Simulation summary

| formula | symmetry | method | shear modulus of elasticity [GPa] | Young's modulus [GPa] | Poisson coefficient | ρ [g/cm³] | bulk modulus of elasticity [GPa] | universal anisotropy |
|---|---|---|---|---|---|---|---|---|
| ZrPd6In | P4/mmm | r²SCAN | 71.5 | 188 | 0.32 | 11 | 171 | 0.35 |